## Ag2CdSiO4 [I-4], (100) surface
DFT (r2SCAN) results
adsorption energy of NH3 on a metal or metalloid ion: -1.09 eV

## Ca1 F5 Ga1 [C2/c]
hybrid DFT (HSE06) results
computed least direct gap: 8.41 eV

## Mg6 O8 Ti1 [Fm3̄m]
r²SCAN+U results
magnetic moment: 0.00 μB/atom

## In1 Ru2 V1 [P4/mmm]
DFT (r2SCAN) results
surface energy of the lowest termination of the easiest face: 1.03 J/m²
work function of the lowest termination of the easiest face: 4.05 eV

## Co1 Ge3 Zr1 [Cmmm]
DFT (r2SCAN) results
formation energy: -0.36 eV/atom

## CdI2-type rhodium ditelluride
rev-vdW-DF2 results
magnetic moment: 0.00 μB/atom

## Ba1 Ni1 O6 Te1 [P312]
r²SCANh results
computed band gap: 2.75 eV

## ordered W₀.₅Mo₀.₅ [Cmmm], (010) face
RPBE results
remark: on (010), nearest to Mo
barrier to splitting gaseous N2 in RPBE: 0.05 eV

## TiW3 [Immm], (001) surface
DFT (r2SCAN) results
remark: on the TiW side of (001), O nearest to Ti and W, H to Ti
barrier to splitting adsorbed H2O in r2SCAN: 0.05 eV
transition-state energy for splitting H2O in r2SCAN: -0.56 eV

## La3Co [Pnma]
DFT (r2SCAN) results
density: 6.59 g/cm³
energy above competing phases: 29 meV/atom
cohesive energy: 4.15 eV/atom
states at Fermi level: 0.94 per eV per atom

## W2Mo5 [R-3m]
DFT (r2SCAN) results
volume: 15.7 Å³/atom

## Ni21Ga2B6 [Fm-3m]
DFT (r2SCAN) results
volume: 9.6 Å³/atom

## Ti6InBi [Amm2], (122) surface
DFT (r2SCAN) results
surface energy: 1.46 J/m2

## In6 Mg2 Sn1 [C2/m]
r²SCAN+rVV10 results
volume: 24.4 Å³/atom

## Ag1 Pt5 S8 [F4̄3m], (311) face
DFT (r2SCAN) results
surface energy: 0.65 J/m2

## Bi12 Cu1 In3 O28 [C2]
DFT (r2SCAN) results
remark: the magnetic order is undecided
largest atomic moment: 0.99 μB
magnetisation: 0.04 T
lead of parallel spins over the best other order: 0.0 meV per magnetic atom